Computed values

According to DFT (r2SCAN), the titanium boride Ti5B6 in Cmmm has a rms displacement along one axis at 298 K (Ti) of 0.049 Å and a rms displacement along one axis at 298 K (B) of 0.060 Å.
According to DFT (r2SCAN), cooperite (platinum(II) sulfide) has a rms displacement along one axis at 298 K (Pt) of 0.075 Å and a rms displacement along one axis at 298 K (S) of 0.074 Å.
According to DFT (r2SCAN), half-Heusler LuNiSb in F-43m has a rms displacement along one axis at 298 K (Lu) of 0.069 Å, a rms displacement along one axis at 298 K (Ni) of 0.077 Å and a rms displacement along one axis at 298 K (Sb) of 0.067 Å.
At the DFT (r2SCAN) level, Mg2InSbN4 in Pmn21 shows a rms displacement along one axis at 298 K (Mg) of 0.074 Å, a rms displacement along one axis at 298 K (In) of 0.070 Å, a rms displacement along one axis at 298 K (Sb) of 0.060 Å and a rms displacement along one axis at 298 K (N) of 0.073 Å.
At the DFT (r2SCAN) level, BaB2S6 in Cmce shows a rms displacement along one axis at 298 K (Ba) of 0.153 Å, a rms displacement along one axis at 298 K (B) of 0.110 Å and a rms displacement along one axis at 298 K (S) of 0.117 Å.
At the r²SCAN+U level, the manganese tin fluoride MnSnF6 in R-3 shows a rms displacement along one axis at 298 K (Mn) of 0.105 Å, a rms displacement along one axis at 298 K (Sn) of 0.096 Å and a rms displacement along one axis at 298 K (F) of 0.137 Å.
At the r²SCAN+rVV10 level, technetium tetrachloride in Pbca shows a rms displacement along one axis at 298 K (Tc) of 0.116 Å and a rms displacement along one axis at 298 K (Cl) of 0.147 Å.
At the r²SCAN+rVV10 level, the barium lutetium telluride BaLu2Te4 in Pnma shows a rms displacement along one axis at 298 K (Ba) of 0.107 Å, a rms displacement along one axis at 298 K (Lu) of 0.099 Å and a rms displacement along one axis at 298 K (Te) of 0.099 Å.
At the DFT (r2SCAN) level, the zinc indium chromium selenide ZnInCrSe4 in Imma shows a rms displacement along one axis at 298 K (Zn) of 0.107 Å, a rms displacement along one axis at 298 K (In) of 0.107 Å, a rms displacement along one axis at 298 K (Cr) of 0.085 Å and a rms displacement along one axis at 298 K (Se) of 0.090 Å.
At the r²SCAN+U level, spinel ZnFeCrO4 in Imma shows a rms displacement along one axis at 298 K (Zn) of 0.072 Å, a rms displacement along one axis at 298 K (Fe) of 0.067 Å, a rms displacement along one axis at 298 K (Cr) of 0.057 Å and a rms displacement along one axis at 298 K (O) of 0.068 Å.
At the DFT (r2SCAN) level, Sr2CuO2Br in R-3m shows a rms displacement along one axis at 298 K (Sr) of 0.105 Å, a rms displacement along one axis at 298 K (Cu) of 0.112 Å, a rms displacement along one axis at 298 K (O) of 0.109 Å and a rms displacement along one axis at 298 K (Br) of 0.118 Å.
According to r²SCAN+rVV10, fibrous red phosphorus has a rms displacement along one axis at 298 K (P) of 0.129 Å.
At the r²SCAN+U level, the cesium manganese fluoride Cs2MnF5 in P4/mmm shows a rms displacement along one axis at 298 K (Cs) of 0.161 Å, a rms displacement along one axis at 298 K (Mn) of 0.108 Å and a rms displacement along one axis at 298 K (F) of 0.147 Å.
At the DFT (r2SCAN) level, K2S2O5 in P21/m shows a rms displacement along one axis at 298 K (K) of 0.153 Å, a rms displacement along one axis at 298 K (S) of 0.139 Å and a rms displacement along one axis at 298 K (O) of 0.183 Å.
At the r²SCAN+U level, tetragonal copper chromite in I41/amd shows a rms displacement along one axis at 298 K (Cu) of 0.103 Å, a rms displacement along one axis at 298 K (Cr) of 0.058 Å and a rms displacement along one axis at 298 K (O) of 0.067 Å.
At the r²SCAN+rVV10 level, the barium copper thorium selenide Ba2Cu2ThSe5 in C2/m shows a rms displacement along one axis at 298 K (Ba) of 0.109 Å, a rms displacement along one axis at 298 K (Cu) of 0.122 Å, a rms displacement along one axis at 298 K (Th) of 0.084 Å and a rms displacement along one axis at 298 K (Se) of 0.097 Å.
At the r²SCAN+rVV10 level, Tl2SbF5 in Cmcm shows a rms displacement along one axis at 298 K (Tl) of 0.158 Å, a rms displacement along one axis at 298 K (Sb) of 0.128 Å and a rms displacement along one axis at 298 K (F) of 0.183 Å.
At the r²SCAN+U level, ordered lithium ferrite (LiFe5O8) shows a rms displacement along one axis at 298 K (Li) of 0.113 Å, a rms displacement along one axis at 298 K (Fe) of 0.065 Å and a rms displacement along one axis at 298 K (O) of 0.074 Å.
According to DFT (r2SCAN), Tm2CdS4 in Fd-3m has a rms displacement along one axis at 298 K (Tm) of 0.096 Å, a rms displacement along one axis at 298 K (Cd) of 0.107 Å and a rms displacement along one axis at 298 K (S) of 0.096 Å.
According to DFT (r2SCAN), Na2Cu(OH)4 in Pna21 has a rms displacement along one axis at 298 K (Na) of 0.120 Å, a rms displacement along one axis at 298 K (Cu) of 0.097 Å, a rms displacement along one axis at 298 K (O) of 0.117 Å and a rms displacement along one axis at 298 K (H) of 0.173 Å.
At the r²SCAN+rVV10 level, BaSrMgSbAs in Cmc21 shows a rms displacement along one axis at 298 K (Ba) of 0.107 Å, a rms displacement along one axis at 298 K (Sr) of 0.113 Å, a rms displacement along one axis at 298 K (Mg) of 0.112 Å, a rms displacement along one axis at 298 K (Sb) of 0.099 Å and a rms displacement along one axis at 298 K (As) of 0.105 Å.
According to DFT (r2SCAN), L21 Rh2CuSn has a rms displacement along one axis at 298 K (Rh) of 0.071 Å, a rms displacement along one axis at 298 K (Cu) of 0.076 Å and a rms displacement along one axis at 298 K (Sn) of 0.068 Å.
At the DFT (r2SCAN) level, the gadolinium yttrium oxide Gd7YO12 in I212121 shows a rms displacement along one axis at 298 K (Gd) of 0.065 Å, a rms displacement along one axis at 298 K (Y) of 0.064 Å and a rms displacement along one axis at 298 K (O) of 0.078 Å.
At the DFT (r2SCAN) level, Mg6CdZnO8 in P4/mmm shows a rms displacement along one axis at 298 K (Mg) of 0.070 Å, a rms displacement along one axis at 298 K (Cd) of 0.061 Å, a rms displacement along one axis at 298 K (Zn) of 0.073 Å and a rms displacement along one axis at 298 K (O) of 0.071 Å.